Calculated properties

According to r2SCAN on HSE06 geometries, Au replacing Zr in monoclinic ZrO2 (P2_1/c) (charge +2, spin 1/2, about C1 symmetry, nucleus: Zr with 7 O at 2.03 to 2.28 Å, 2.17 Å from the atom with the most spin) (remark: the isotropic part is numerically unsure by about 3 MHz; the isotropic part lacks core polarization; in a test radical the isotropic part was over 25% off the all-electron value) has a ⁹¹Zr isotropic hyperfine coupling constant of 10.7 MHz.